* tetragonal Au1 Cu1 In4 (space group P4/mmm, no. 123), (101)-oriented surface, 3.7 Å film: r2SCAN+D4 calculated energy gap 0.00 eV
* monoclinic Ag2 Cu3 In1 (space group Cm, no. 8), (010)-oriented surface, 9.1 Å film: N12 (remark: doubtful: it includes the strain energy of another functional's geometry) surface energy per unit area 1.17 J m-2
* monoclinic Br2 O2 Pb4 S1 (space group C2/m, no. 12), (010)-oriented surface, 8.1 Å film: GGA-PBEsol surface energy per unit area 0.37 J m-2
* YSc3CNS2 (space group C2/m): PET-OMat-S (machine-learned potential) atomic volume 15.8 Å^3/atom
* monoclinic HgC4N2H4Br2 (space group C2/m, no. 12), neutral N monovacancy, 26-atom cell: r2SCAN+D3(BJ) calculated width of the largest electronic gap close to E_F 1.691 eV, calculated electronic gap between occupied and empty levels 0.812 eV
* tetragonal Ni1 O4 Ta1 (space group I41md, no. 109), (110)-oriented surface, 11.6 Å film: r²SCAN net spin moment 0.17 μB/atom
* hexagonal Au1 Ga1 Hf4 N2 (space group P-6m2, no. 187), (11-20)-oriented surface, 6.4 Å film: HSE calculated energy gap 0.00 eV
* CaIrSn (space group P31m), neutral Ir vacancy (next to 6 Ca and 3 Sn), 27-atom cell, from the pure elements: HSE (remark: doubtful: it includes the strain energy of another functional's geometry) E_form 0.42 eV